Within r²SCAN+U+rVV10 shifted to the HSE06 gap, FeAuBr4 in P-42c is found to have a calculated energy difference ΔE (absorption onset minus band gap) of 0.27 eV, an optical absorption edge at 10 μm⁻¹ (direct transitions only) of 2.25 eV, a direct optical absorption coefficient α at λ = 589 nm of 0.00 per μm and an ideal solar conversion efficiency of a 0.5 micron thick PV cell without phonon-assisted absorption of 16.7 %.
Within DFT (r2SCAN), Ti6Sn2C in Fm-3m is found to have a spectral reflectance R(λ) at 450 nm of 44 %, a spectral reflectance R(λ) at 550 nm of 52 %, a spectral reflectance R(λ) at 633 nm of 46 % and a spectral reflectance R(λ) at 650 nm of 46 %.
Within DFT (r2SCAN), RbCdHfF7 in Cmcm is found to have an energy above hull (E_hull) of 0.0 meV/atom, an E_coh of 4.89 eV per atom, a volumetric mass density of 5.28 g/cm3 and an E_form (SOC) of -3.451 eV per atom.
Within DFT (r2SCAN), LaCuAu4Ga2 in R-3m is found to have a per-atom electron population of the occupied La(5d) states of 2.1, a lanthanum 5d band centre (filled states only, Fermi level at zero) of -2.60 eV, a per-atom electron population of the occupied La(4f) states of 0.2, a lanthanum 4f band centre (filled states only, Fermi level at zero) of -2.16 eV, a per-atom electron population of the occupied Cu(3d) states of 9.8 and a copper 3d band centre (filled states only, Fermi level at zero) of -2.56 eV.
Within DFT (r2SCAN), Gd3WO6Cl3 in P6_3/m is found to have an EFG tensor eigenvalue Vzz for Gd of -2.92 ×10²¹ V/m², a quadrupole asymmetry parameter for gadolinium of 0.45, a magnitude of e²qQ/h at the Gd site of 89.6 MHz, a position of the highest-frequency peak in the gadolinium NQR spectrum of 46.3 MHz, an EFG tensor eigenvalue Vzz for W of -50.6 ×10²¹ V/m² and a quadrupole asymmetry parameter for tungsten of 0.00.
Li2AgPbCl6 in C2/c was studied in r²SCAN+rVV10, where its formation energy per atom equals -1.42 eV per atom.
PdPt2Ga2 in R-3m was studied in DFT (r2SCAN), where its shortest Pt–Ga bond length equals 2.53 Å and its shortest Pd–Ga bond length equals 2.63 Å.
CaBeNbN3 in P2_1/m was studied in DFT (r2SCAN), where its average volume per atom equals 11.5 Å³ per atom.